SiO2–Al2O3–GeO2 glass (62.5 mol% SiO2, 25 mol% Al2O3, 12.5 mol% GeO2) was studied in DFT (r2SCAN) (remark: a learned potential made the glass), where its static dielectric constant equals 5.30. Within r²SCAN with HSE06's shift, Sc2O3–Ta2O5–HfO2 glass (35.2 mol% Sc2O3, 24.8 mol% Ta2O5, 40 mol% HfO2) (remark: a learned potential made the glass) is found to have a calculated Tauc gap of 4.96 eV and a refractive index at 633 nm of 2.088. amorphous Zr49Hf28Ta23 oxide was studied in DFT (r2SCAN) (remark: a learned potential made the glass), where its static dielectric constant equals 21.8. Within DFT (r2SCAN), ZrO2–Ta2O5–HfO2–SrO glass (61.3 mol% ZrO2, 15.6 mol% Ta2O5, 16.2 mol% HfO2, 6.9 mol% SrO) (remark: a learned potential made the glass) is found to have a static dielectric constant of 21.3.